Calculated properties

r2SCAN+rVV10 run on a-SiO2 with 4.1 F/nm², ligand transfer F* + SOCl2 → Cl* + SOFCl, which hands Cl to a top Si atom (originally bonded to 3 O and 1 F), surface area of 1.45 nm² per cell (remark: one patch of a glass that a learned potential made; the surface is metastable, as it has a lower form) finished: Cl-Si distance at the transition state (a bond that the reaction forms) = 2.10 Å, S-F distance at the transition state (a bond that the reaction forms) = 2.00 Å, S-Cl distance at the transition state (a bond that the reaction breaks) = 2.64 Å, F-Si distance at the transition state (a bond that the reaction breaks) = 2.22 Å, lower bound on the transition state's imaginary frequency = 204 cm-1